## BaGa2GeSe6 (BGGSe) (C2/c)
r2SCAN+rVV10 results
effective mass mn* for electrons 2° away from [10−1]: 0.48 m0
me* at 21° from the ab-plane normal: 1.0 m0
conduction-band effective mass along b: 2.0 m0

## La2Mn2C3 (C2/m)
r²SCAN results
La 5d projected DOS at the Fermi level (states/eV per La atom): 0.50
La 4f projected DOS at the Fermi level (states/eV per La atom): 0.080
Mn 3d projected DOS at the Fermi level (states/eV per Mn atom): 0.68
C 2p projected DOS at the Fermi level (states/eV per C atom): 0.17

## Hf3RhIr2Al3 (P-62m)
r²SCAN results
electric field gradient Vzz at Al: 0.98 ×10²¹ V/m²
asymmetry parameter η of the Al EFG tensor: 0.25
magnitude of the Al quadrupole coupling constant: 3.48 MHz
highest NQR transition frequency for Al: 1.03 MHz

## CoMnPa2O8 (I-4)
r2SCAN+U shifted to the HSE06 gap results
calculated onset energy in excess of the band gap Eg: 0.23 eV
lowest photon energy with direct absorption coefficient α_dir ≥ 10 μm⁻¹: 3.14 eV
589 nm absorption coefficient due to k-conserving transitions: 0.00 per μm
η_max of an ideal 0.5 μm thick solar cell (direct transitions only): 11.6 %

## 1T-niobium(IV) selenide
r2SCAN+rVV10 results
L*: 63
CIELAB red-green coordinate a*: 10
CIELAB b* (+ yellow, − blue): 12
chroma (C*ab): 15

## K2CdO2 (Pbcn)
r²SCAN results
hole effective mass along [001]: 4.8 m0
hole effective mass along the b axis: 7.2 m0
effective mass of holes in the a direction: 16 m0

## VCoRhGe (I-4m2)
r²SCAN results
compression modulus: 215 GPa

## TiCoNiAl (F-43m)
r²SCAN results
slope of ln(magnetic moment) vs. ln(volume): 0.43
inverse volume compressibility: 175 GPa

## Y2SiBr2 (P-3m1)
r2SCAN+rVV10 results
CBM effective mass: 0.30 m0

## Hf5Co6Al (Immm)
r²SCAN results
n(Hf 5d) per atom summed over filled states: 3.2
band center ε_5d − EF of occupied Hf states: -2.67 eV
n(Co 3d) per atom summed over filled states: 7.8
band center ε_3d − EF of occupied Co states: -2.33 eV
n(Al 3p) per atom summed over filled states: 2.6
band center ε_3p − EF of occupied Al states: -3.27 eV

## SnGeF6 (Fm-3m)
r²SCAN results
CBM effective mass: 0.54 m0

## HfCoZn11 (C2/m)
r²SCAN results
DOS at the Fermi level: 0.33 per eV per atom